Co$_{3}$ZnGe$_{2}$ in P6/mmm by PBEsol -> enthalpy of formation -0.2 eV/atom
TiTaGe$_{2}$Si$_{2}$ in C2/m by MACE-MPA-0 (machine-learned potential) -> enthalpy of formation -0.3 eV/atom
CsNa2InCl6 in R3 by LDA -> enthalpy of formation -1.7 eV/atom
Zr$_{3}$MgN in Pm$\bar{3}$m by HSE06 -> enthalpy of formation -0.8 eV/atom